Simulation summary

Crystal; Method; Remark; Result
Pm-3n V3Si(110) on F-43m AlAs(110); r2SCAN+rVV10; -; "shortest distance across 2.39 Å; interface dipole -0.61 eV"
cubic LaRh2(111) on top of GaSe(0001) [P63/mmc]; r2SCAN+rVV10 with HSE06 band edges; this method failed a lab check: a barrier's change between two metals on one substrate; "electron barrier 0.48 eV; hole barrier 1.32 eV"
junction between Ge0.9375Si0.0625 and Ge0.53125Si0.46875, (001) orientation, at the in-plane lattice constant of Si0.25Ge0.75; HSE06 with spin–orbit coupling; -; "electron barrier from the first layer into the second -0.272 eV; hole barrier from the first layer into the second 0.330 eV; calculated first layer's gap 0.778 eV; calculated second layer's gap 0.836 eV"
film of cubic BeSe(110) on tetragonal SrWO4(001); r2SCAN+rVV10; -; "work of separation 0.56 J/m²; shortest distance across 1.58 Å; interface dipole 1.66 eV"